DFT results

Calculations on the reaction Hf-N + H2 → Hf-H + H-N of one molecule with one Hf-N bond in Hf2Si2O5N2 in the amorphous state (at one 2.22 Å bond picked as typical, with the attacked Hf bonded to 3 O and 4 N, and the leaving N to 4 Hf at angles of 94°, 112° and 113° to the bond, at the transition state) with r²SCAN+rVV10 (remark: a learned potential made the glass; other bonds change too; the attacked bond doesn't fully break) yield a Bader atomic charge Q of the attacked hafnium centre of 2.53 e, a Bader charge q(N) of the leaving atom of -1.58 e, a net Bader charge on the reacting molecule's attacking H of -0.55 e and a Bader charge of the transferred hydrogen of 0.39 e.
Calculations on the reaction Hf-O + H2S → Hf-SH + H-O of one molecule with one Hf-O bond in amorphous HfSiO4 (at one 2.09 Å bond picked for a low transition state, with the attacked Hf bonded to 6 O, and the leaving O to 3 Hf at angles of 97° and 151° to the bond, before the molecule comes) with r²SCAN+rVV10 (remark: a learned potential made the glass) yield a Bader atomic charge Q of the attacked hafnium centre of 2.58 e and a Bader charge q(O) of the leaving atom of -1.31 e.